Ga₂SbAs in Cm / TPSSh / calculated bandgap energy 0.37 eV; vs observed: GaAs0.5Sb0.5 (alloy, F-43m): band gap = 0.81 eV
sudovikovite (platinum diselenide), +1.5% [112̄0] uniaxial strain, lateral dimensions fixed / r²SCAN+D3(BJ) / lowest optical phonon frequency at Γ (imaginary shown as negative) 173.0 cm-1